1. substitutional Mo_Al at the coincidence boundary between NiAl (110) and N-terminated wz-AlN (000-1), interfacial solute density of one atom per 0.93 nm², 8:11 surface cells in coincidence at 12.4°, AlN side strained by 3.7% and -2.7%: r²SCAN (remark: not checked against measurements; an idealized interface, with no sites tried inside the AlN; the conductor would break within itself first) energy to move a solute from a substitutional site in bulk NiAl to the NiAl fracture surface (negative if bound) -0.60 eV